First-principles data

We ran DFT (PBEsol) on Sn3Ag5Ni4 (No. 156) (pressure: 6 GPa) and found that its DOS near EF (about ±0.4 eV) is 0.493 states/eV per atom.

When TaLaP2Br2 (No. 166) is calculated with rev-vdW-DF2 (remark: doubtful: it relaxed to a cell whose proportions differ from the given one's by over 8%), the DOS near EF (about ±0.2 eV) is 0.548 states/eV per atom.

When VTiO4 (No. 31) is calculated with DFT (PBEsol), the cell length a is 2.876 angstrom, the b-axis lattice constant is 9.171 angstrom, the c lattice constant is 4.568 angstrom, the mass density is 4.487 g/cm^3 and the avg. NN distance rNN is 1.902 angstrom.

We ran HSEsol on NiCrSe2 (No. 164) (uniaxial ε_[1-100] = +1.6%, ε⊥ = 0) and found that its total magnetic moment per atom is 0.50 μB per atom.

We ran PET-OMat-S (machine-learned potential) on tetragonal WSi2 (I4/mmm) (-2.25% biaxial strain in the (100) plane, other dimensions held) and found that its lowest zone-center optical phonon frequency (negative if imaginary) is 274.0 1/cm.

When InSc2N3 (No. 164) is calculated with r2SCAN meta-GGA, the V/N is 11.8 Å³/atom.

We ran DFT (PBEsol) on Al2ScLaO6 (No. 164) and found that its conduction-band effective mass is 0.41 mₑ.

We ran DFT-LDA on RbI3 (No. 139) (remark: doubtful: it relaxed to a cell whose proportions differ from the given one's by over 8%) and found that its V/N is 38.0 Å³/atom.

When Ir2Sr3O7 (No. 12) is calculated with DFT (PBEsol), the V/N is 13.2 Å³/atom.

We ran DFT (PBE) on half-Heusler ZnLiAs (No. 216) and found that its compression modulus is 55 GPa.

When AlGaNP (No. 160) is calculated with PET-OMat-S (machine-learned potential) (remark: without LO-TO splitting), the highest optical phonon frequency at Γ is 653 1/cm.

When ordered W0.5Mo0.5O3 (No. 11) ((001)-plane biaxial strain: +2.25%, cell clamped out of plane) is calculated with DFT-LDA, the conduction-band effective mass is 0.69 mₑ.

We ran r2SCAN meta-GGA on CsCl-type RhZr and found that its compression modulus is 175 GPa.

When NbBaS3 (No. 194) is calculated with PET-OMAD-S (machine-learned potential), the Hill-averaged shear modulus GH is 16.36 GPa, the Young's modulus (Voigt–Reuss–Hill average) is 44.38 GPa, the elastic stiffness coefficient c11 is 79.85 GPa, the elastic stiffness coefficient c12 is 32.71 GPa, the elastic stiffness coefficient c13 is 25.60 GPa and the elastic stiffness coefficient c33 is 146.4 GPa.

We ran DFT (PBE) on Lu2MgC2 (No. 164) and found that its DOS near EF (about ±0.2 eV) is 0.049 states/eV per atom.

We ran DFT (PBE) on Ga2Mn5C3 (No. 160) and found that its largest on-site spin moment is 2.210 Bohr magnetons.